Q: What does DFT (r2SCAN) give for interstitial B paired with Mg substituting for Cu in Cu in Fm-3m, No. 225 (cell with 108 lattice sites, defect–defect distance 2.90 Å, 3 bridging host atoms, B 6-fold coordinated to Cu)?
A: The change in relaxation volume upon pair formation is 0.8 Å³, the greatest distance moved by a host atom is 0.24 angstrom, the Mg Bader charge is 1.54 e, the shortest magnesium-copper distance is 2.60 angstrom, the off-centre shift of magnesium relative to its lattice site is 0.06 angstrom and the B Bader charge is -0.30 e.